{"compound": "Sn4PtS9Se", "space_group": "#8", "method": "MACE-MPA-0+D3(BJ) (machine-learned potential)", "ΔH_f [eV/atom]": -0.52}
{"compound": "BaSrAgSb", "space_group": "#216", "system": "bismuth at the antimony position, 1 of 8 replaced", "method": "r²SCAN", "energy of substitution [eV]": 0.30}
{"compound": "Sr3Au4Cu2", "space_group": "#12", "system": "(110) slab, slab thickness = 8.3 Å", "method": "GGA-PBEsol", "surface energy σ [J m⁻²]": 0.84}
{"compound": "MnAl", "space_group": "Pm-3m", "system": "(110) surface, 10.3 Å film", "method": "HSE", "D(E) averaged from about 0.2 eV below to about 0.2 eV above E_F [states/eV per atom]": 0.288, "near-E_F spin polarization [%]": -34.14, "highest spin moment of any atom [μ_B]": 4.161}
{"compound": "K2PuCl6", "space_group": "C2/m", "method": "r²SCAN", "remark": "doubtful: the run may have ended in a false, metastable or unconverged electronic or spin state", "electron effective mass m* [m₀]": 3.96}
{"compound": "chalcopyrite CdSiAs2", "space_group": "#122", "measured": "band gap 1.55 eV (chalcopyrite, 298 K, direct)", "method": "vdW-DF-cx", "calculated bandgap [eV]": 0.58}
{"compound": "Ni4CuAl5", "space_group": "P4/mmm", "system": "(101) surface, 8.5 Å film", "method": "HSE12", "D(E) averaged from about 0.2 eV below to about 0.2 eV above E_F [states/eV per atom]": 0.329}
{"compound": "Fe3PtNi2", "space_group": "#65", "system": "(100) slab, slab thickness = 7.2 Å", "method": "GGA-PBEsol", "surface energy σ [J m⁻²]": 2.66}